DFT results

Calculations on Sc<sub>2</sub>Ta<sub>2</sub>C<sub>3</sub>(2 0 -1) surface [C2/m] with r2SCAN yield a surface energy per unit area of 2.3 J/m^2. With r2SCAN+rVV10, we obtain for Sc<sub>2</sub>S<sub>3</sub> [Fddd] a theoretical density of 2.94 g cm⁻³ and a cohesive energy E<sub>c</sub> of 5.75 eV per atom. As measured, it has a density of 2.91 g/cm³ (orthorhombic, 298 K) and a cohesive energy of 5.71 eV per atom (heats of formation). With PBEsol, we obtain for ThIrGa [P-62m] a net magnetization of 0.0 μB/atom. With r2SCAN, we obtain for NbGeAs(0 0 1) surface [P4/nmm] a work function of 5.2 eV. Calculations on Sn3Te2Se [P-3m1] with r2SCAN+rVV10 yield an incompressibility of 50 GPa. Calculations on Sr<sub>2</sub>FeAlO<sub>6</sub> [Fm-3m] with r2SCAN yield an enthalpy of formation of -2.6 eV per atom. Calculations on Ag<sub>2</sub>CdSiSe<sub>4</sub> [Pmn2<sub>1</sub>] with HSE06 yield a calculated smallest direct band-gap energy E<sub>g</sub>,dir of 1.45 eV, a calculated E<sub>g</sub> (with SOC) of 1.45 eV, a theoretical density of 5.38 g cm⁻³ and an energy relative to the most stable decomposition products of -7 meV atom⁻¹. Calculations on interstitial H in MgSc2Te4 [Fd-3m] with the study of a defect in DD-RSH-CAM (with r2SCAN+rVV10's lattice and size correction) yield a donor level below the CBM (DD-RSH-CAM) of 0.40 eV, a DD-RSH-CAM acceptor transition level of the defect relative to the valence band maximum of 0.96 eV, a distance of the deepest charge transition level from the closer band edge, calculated with DD-RSH-CAM of 0.40 eV and a H⁺ interstitial formation energy for E<sub>F</sub> at the top of the valence band (DD-RSH-CAM, chemical potential set by H<sub>2</sub> gas) of 1.08 eV. With r2SCAN+rVV10, we obtain for the (0001) surface of Ag2HgI2 [R-3m] (atoms: as cut) an E<sub>vac</sub> − E<sub>VBM</sub> (semilocal DFT) of 5.53 eV and an EA (semi-local DFT) of 4.18 eV. With r2SCAN+rVV10, we obtain for LaRuGa<sub>3</sub> [Pm-3m] a net magnetization of 0.0 μB/atom. With r2SCAN+U, we obtain for Fe<sub>9</sub>Ga<sub>7</sub>O<sub>24</sub>(0 1 1) surface [P1] a surface energy per unit area of 1.2 J/m^2. Calculations on interstitial H in HfTaC [Pnma] with r2SCAN yield a single-atom hydrogen binding energy in the host of 0.71 eV, a partial atomic volume of a single added H atom of 1.4 Å³ and a ΔM<sub>tot</sub> of the cell on adding one H atom of 0.00 Bohr magnetons. Calculations on LaZn<sub>3</sub>Ge(2 1 3) surface [I4mm] with r2SCAN yield a surface energy per unit area of 1.2 J/m^2. With the study of a defect (r2SCAN+rVV10, against HSE06's band edges), we obtain for H<sub>i</sub> in KBaNbS<sub>4</sub> [Pnma] a ΔH<sub>f</sub> of the defect at E<sub>F</sub> = E<sub>VBM</sub> + E<sub>g</sub>/2 in its most favorable growth limit of 1.35 eV. Calculations on N<sub>i</sub> in hexagonal GeSb<sub>4</sub>Te<sub>7</sub> [P-3m1] with a hydrogen-like model (on r2SCAN+rVV10's band mass) (remark: a hydrogen-like estimate) yield an acceptor level position above E<sub>v</sub> of 0.00 eV. Calculations on Sc7Si2Te2 [Imm2] with r2SCAN+rVV10 (remark: the magnetic order is undecided) yield a net magnetization of 0.0 μB/atom. Calculations on Sc<sub>16</sub>MnAl<sub>47</sub>(1 0 1) surface [I4/mmm] with r2SCAN yield a surface energy per unit area of 1.4 J/m^2. With r2SCAN, we obtain for Y<sub>5</sub>NiS<sub>4</sub> [C2/m] a shear modulus of 50 GPa and a tensile modulus of 125 GPa. With r2SCAN, we obtain for Sr2Rh2Sb [C2/c] an average volume per atom of 24 Å³/atom. With HSEsol, we obtain for PbGa2Te2Se2 [Cccm] an average volume per atom of 28 Å³/atom. Calculations on α-AgSbS<sub>2</sub> [C2/c] with r2SCAN+rVV10 yield a DOS effective mass of electrons m<sub>de</sub> of 1.34 m_e, a valence-band DOS effective mass of 2.31 m_e, a minimum interband spacing to the next-higher band over near-edge electron states of 0.06 eV, an electron effective mass in the lightest direction of 0.44 m_e, a heaviest principal electron mass of 3.23 m_e and a splitting between the spin-up and spin-down conduction band minima of 0.00 eV. With r2SCAN, we obtain for the (130) surface of Ca3Zn2Sn3 [Cmcm] a work function of 3.6 eV. Calculations on Cu<sub>2</sub>InAlTe<sub>4</sub> [I-4] with an optimally tuned hybrid (PBE-based) yield a tuned short-range exact-exchange mixing parameter of 31.6 % and a spread Ω of the Wannier function used in the optimal tuning of 3.21 Å². With a search for hops corrected in HSE06 (with a learned potential, which alone relaxed some or all structures), we obtain for perovskite SrSnO<sub>3</sub> [Pnma] a HSE06 migration energy for three-dimensional vacancy-mediated O diffusion of 0.69 eV.